First-principles data

Crystal; Symmetry; System; Functional; Remark; ΔE_sub [eV]
Sc4RhPd2Ga; No. 166; Ag atom occupying a Pd lattice site (AgPd), 1 out of 8; LDA; doubtful: it includes the strain energy of another functional's geometry; 1.13
NiAs-type aluminum arsenide; No. 194; Sn atom occupying an Al lattice site (SnAl), 1 out of 18; MACE-MPA-0 (machine-learned potential); -; 0.90
Pd25Ge9; No. 147; Pt atom occupying a Pd lattice site (PtPd) (next to 3 Ge and 9 Pd), 1 out of 25; vdW-DF-cx; doubtful: it includes the strain energy of another functional's geometry; 0.19
Ti2NbRuAl4; No. 47; Ta atom occupying a Nb lattice site (TaNb), 1 out of 4; SOGGA; doubtful: it includes the strain energy of another functional's geometry; 0.22
In3Ga5Se5S3; No. 156; As atom occupying a Se lattice site (AsSe) (site 5 of 5), 1 out of 15; rVV10; -; 1.67
Ca2Cu3Ge; No. 194; Sn atom occupying a Ge lattice site (SnGe), 1 out of 6; HSE06; doubtful: it includes the strain energy of another functional's geometry; 0.02
L12 VPd3; -; In atom occupying a vanadium lattice site (In(V)), 1 out of 8; PBEsol; doubtful; -1.10
Co3Cu2; No. 8; Zn atom occupying a Cu lattice site (ZnCu) (next to 10 Co and 2 Cu), 1 out of 12; r2SCAN; -; -0.23